Simulation summary

gas-phase reaction MnBr2⁻ → MnBr⁻ + Br
functional: ωB97M-V//ωB97X-D3(BJ)
remark: not checked against measurements
dissociation energy at 0 K: 4.03 eV

alpha-quartz SiO2 (P3221), Pt at an interstitial site, charge state +1, total spin 1/2, approximate point group C2
functional: hybrid DFT (HSE06)
total spin-up minus spin-down population of the O atoms: 0.21 electrons
total spin-up minus spin-down population of the Pt atoms: 0.79 electrons
total spin-up minus spin-down population of the Si atoms: 0.00 electrons

cubic GaP, substitutional Ta on the Ga site, neutral defect with 2 unpaired electrons, concentration 1 × 10²⁰ cm⁻³
functional: r²SCAN + T-matrix and Boltzmann transport
remark: this method missed its lab check; leaves out scattering by the defect's spin or reorientation
mean phonon-defect scattering rate τ⁻¹ at 0.5 THz from the force-constant perturbation V_K alone: 0.0082 ns⁻¹
mean phonon-defect scattering rate τ⁻¹ at 1 THz from the force-constant perturbation V_K alone: 0.14 ns⁻¹
mean phonon-defect scattering rate τ⁻¹ at 1.5 THz from the force-constant perturbation V_K alone: 0.87 ns⁻¹
mean phonon-defect scattering rate τ⁻¹ at 2 THz from the force-constant perturbation V_K alone: 3.7 ns⁻¹
mean phonon-defect scattering rate τ⁻¹ at 3 THz from the force-constant perturbation V_K alone: 25 ns⁻¹

bare Cu(111), reaction [C6H5S]* + HfCp(NMe2)3 → NMe2* + [C6H5S]Hf(C5H5)(NMe2)2 (HfCp(NMe2)3 = (cyclopentadienyl)tris(dimethylamido)hafnium) at a full inhibitor layer of benzenethiol (bound by PhSH → C6H5S* + ½ H2; 5.4 per nm²), less one molecule per cell,, 1.48 nm² cell
functional: rev-vdW-DF2//r²SCAN+rVV10
remark: not checked against measurements; a higher saddle may lie on the way; a surface atom is drawn up, over an unknown barrier; an inhibitor lifts off the surface, over an unknown barrier; from a constrained structure, not a true saddle
ΔE‡ relative to the separated reactants: 1.43 eV
barrier height measured from the adsorbed state: 2.01 eV

alpha-As2Te3 (C2/m), substitutional Sb on the As site, 4i Wyckoff site, 3 Te neighbours, mean distance 2.67 Å, chemical potentials set to the elemental phases
functional: hybrid DFT (HSE06)
remark: not checked against measurements
formation energy for E_F in the middle of the band gap: -0.34 eV
preferred defect charge q with the electron chemical potential at mid-gap: 0.00 e
defect formation energy at the valence band maximum (q = 0): -0.34 eV

Ir-for-Ta substitution in amorphous Ta4N5, average over sites
functional: RPBE on r²SCAN geometries
remark: not checked against measurements; a learned potential made the glass
substitutional energy with respect to bulk iridium and bulk tantalum: 2.21 eV

MoCl5 on Mo(110)
functional: detailed balance with unit sticking on optB88-vdW//rev-vdW-DF2
remark: the same calculation in rev-vdW-DF2 missed its lab check on binding energies; some starts fell apart, so it may be short-lived
log₁₀ of the desorption rate coefficient in s⁻¹ at 200 °C: -46.8
log₁₀ of the desorption rate coefficient in s⁻¹ at 300 °C: -35.5
log₁₀ of the desorption rate coefficient in s⁻¹ at 400 °C: -27.6

first transition state in the aqueous cleavage of the Si-O bond of SiF3-OGe(OH)3 (a cluster model of SiGe's oxide) by HF, 3 further explicit waters, etchant at 1 mol/L, associative path; at this point: Si-F forms
functional: ωB97M-V/SMD//B3LYP-D4
WBI of the Si–O bond to the leaving group: 0.81
intrinsic atomic orbital partial charge on the central silicon atom: 2.10 e
IAO partial charge of the leaving oxygen atom: -0.98 e
Si-F WBO (bond being formed): 0.11

the reaction COOH* → CO2* + H* on Al/Sc-terminated Al3Sc(111)
functional: harmonic transition-state theory on RPBE//rev-vdW-DF2
log10 k_f(200 °C) in s⁻¹: 8.4
log10 k_f(300 °C) in s⁻¹: 9.3
log10 k_f(400 °C) in s⁻¹: 9.9
log₁₀(k_−1/s⁻¹), reverse step, per site with θ = 1 for each reacting adsorbate, T = 300 °C: 4.0

bare Au(111), ordered monolayer of the thiol C8H18S (R-SH → RS* + ½ H2, R = octyl), 5.49 molecules per nm², 2 per cell
functional: rev-vdW-DF2
remark: this kind of calculation missed its lab check; without the metal adatoms that real thiolates bind; without the herringbone reconstruction
SAM thickness (uncoated surface's top atom to molecules' top atom, H atoms excluded): 11.3 Å

SbI3(s), molecular crystal, space group R-3, Z = 2 in the primitive cell
functional: rev-vdW-DF2
remark: this method missed its lab check on differences between like compounds; the crystal's bond lengths may be wrong, to judge by measurements
vibrational zero-point energy of the vapour relative to the solid: -1.0 kJ/mol

third intermediate in the aqueous cleavage of the Si-N bond of Si(NH2)3-NHSiF3 (a cluster model of silicon nitride) by HF, 3 further explicit waters, etchant at 1 mol/L, associative path; at this point: adduct
functional: ωB97M-V/SMD//B3LYP-D4
WBI of the Si–N bond to the leaving group: 0.57
intrinsic atomic orbital partial charge on the central silicon atom: 1.77 e
IAO partial charge of the leaving nitrogen atom: -1.21 e